Calculations on interstitial O near the interface of SiO2 on 4H-SiC(11-20) (1.4 Å into the 4H-SiC from interface 1, bonded to 2 Si at charge +2, bonded to 3 Si at charge -2) with HSE06 hybrid DFT (remark: one site in one model; one charge is only metastable; includes a wider rearrangement of the stack; the defect moves or rebonds away from this site; this method missed its lab check) yield a position of the 0/-1 charge transition level relative to the valence-band maximum of 4H-SiC of 3.74 eV, a thermodynamic charge-transition level ε(0/-1) below the conduction-band minimum of 4H-SiC of -0.60 eV, a 0/-1 trap level above the valence band edge of amorphous SiO<sub>2</sub> of 6.14 eV, a trap level (0/-1) below E<sub>C</sub> of a-SiO<sub>2</sub> of 1.33 eV, a position of the 0/-2 charge transition level relative to the valence-band maximum of 4H-SiC of 3.50 eV and a thermodynamic charge-transition level ε(0/-2) below the conduction-band minimum of 4H-SiC of -0.36 eV.